First-principles data

At the PBEsol+SOC level, a neutral Al vacancy (site 2 of 4) in GaAl7N8 (space group Fmm2) (48-atom cell) (remark: doubtful: the moment doesn't fit the electron count, so bands are partly filled on this k-mesh) shows a total spin moment per cell of 1.621 μB, a largest local magnetic moment (spin contribution) of 0.231 μB and a magnitude of the largest atomic orbital magnetic moment of 0.001 μB.